Simulation summary

r2SCAN+rVV10 predicts that a surface O atom (bonded to 2 Si, and to Hf of the adsorbate; 0.5 Å below the adsorbate-free surface's top heavy atom) beside intact adsorbed Hf(NEt2)4 on a-SiO2 (4.1 F/nm²) (surface coverage 0.69 nm⁻²) (remark: one small patch, and a learned potential made the glass; the surface is metastable, as it has a lower form) has a minimum O–Si bond length of 1.61 Å, a max. O-Si bond distance of 1.81 Å and an O–Hf(ads) bond length of 2.31 Å. r2SCAN+rVV10 predicts that an O atom (bonded to 2 Si and Ti of the surface) of reacted SO2 (split into 2 × O (on Si and Ti) and S (on Si and Ti)) on clean C54-TiSi2(001) slab (surface coverage 0.64 nm⁻²) (remark: the thin slab distorts; the surface is metastable, as it has a lower form; other products may be lower) has a min. O-Si bond length (to surface) of 1.78 Å, a maximum bond length r_max(O–Si_surf) of 1.79 Å, an adsorbate–substrate bond distance d(O–Ti) of 2.16 Å and a z − z(top heavy atom of the adsorbate-free surface) of 0.8 Å.